DFT results

- CH4N2Te (P2_12_12): vdW-DF-cx mean electron effective mass 1.27 m_e
- Cd5Zn2S6Se (R3m), -3% [0001] uniaxial strain, lateral dimensions fixed: DFT-PBEsol mean electron effective mass 0.12 m_e
- SrTa2As2O11 (Cm), lattice fixed to that of SrTa2V2O11: DFT-r2SCAN mean electron effective mass 0.67 m_e
- MgCdZnSe3 (P6_3mc), at 6 GPa: PBEsol+U mean electron effective mass 0.12 m_e